In3SiCP2N (space group Pm) | HSE06 hybrid DFT | calculated smallest direct gap: 0.645 eV
FeTeCl7 (space group P1), pressurized to 2 GPa | DFT-LDA | net spin moment: 0.56 μB/atom
Nb2MoSe4Te2 (space group P3m1) | r2SCAN meta-GGA (remark: doubtful: it includes the strain energy of another functional's geometry) | ΔEf: -0.76 eV atom⁻¹
C15 HfFe2 (space group Fd-3m) | DFT (PBEsol) | incompressibility: 184 GPa